DFT results

Q: What does TASK give for the (010) surface of SrAgCrTe3 (P21/m) (8.4 Å film)?
A: The electron affinity (EA) is 4.47 eV.

Task: estimate the DFT-HSE06 result for a film with its surfaces parallel to the (001) planes of CsAuTe (thickness t ≈ 14 Å).
Answer: electron affinity (EA) 2.11 eV

Q: What does DFT-PBEsol give for a Ba2HgAsSb(010) slab (P2_1/m, monoclinic) (t_film = 9.4 Å)?
A: The electron affinity (EA) is 3.06 eV.

Task: estimate the r2SCAN+D4 result for a sheet of In3Ga3STe5 (Cm) (2 layers) (remark: doubtful).
Answer: electron affinity (EA) 3.95 eV

Task: estimate the HISS result for the (001) surface of LaAuS2 (Pmma) (17.3 Å film).
Answer: electron affinity (EA) 3.77 eV

Q: What does vdW-DF-cx give for a SrAc2S2H4(100) slab (I4/mmm, tetragonal) (t_film = 8.3 Å)?
A: The electron affinity (EA) is 2.62 eV.

Task: estimate the DFT (LDA) result for a 2D form of Hf2ZrTiSe8 (C2/m, monoclinic) (1-layer-thick film).
Answer: electron affinity (EA) 5.55 eV

Task: estimate the DFT-PBEsol result for a LiSrBi(100) slab (P4/nmm, tetragonal) (t_film = 12.0 Å).
Answer: electron affinity (EA) 3.22 eV

Q: What does HSE03 give for an orthorhombic calcium zirconium oxide(001) slab (Pnma, orthorhombic) (t_film = 5.6 Å)?
A: The electron affinity (EA) is 1.91 eV.

Q: What does DFT (LDA) give for a strontium selenite(100) slab (P2_1/m, monoclinic) (t_film = 8.4 Å)?
A: The electron affinity (EA) is 1.67 eV.

Q: What does HSE12s give for a Rb2CdFCl3(010) slab (Immm, orthorhombic) (t_film = 12.9 Å)?
A: The electron affinity (EA) is 2.28 eV.

Task: estimate the DFT-PBEsol result for a neutral vacancy on the chlorine sublattice in a sheet of aluminum oxide chloride (24 atoms/cell) (remark: doubtful).
Answer: electron affinity (EA) 4.53 eV